Calculated properties

Task: estimate the HSE06 result for an Os(C) center in cubic diamond (carbon) (q = +1, S = 1/2, near-D2d symmetry).
Answer: total spin-up minus spin-down population of the C atoms 0.27 electrons and total spin-up minus spin-down population of the Os atoms 0.73 electrons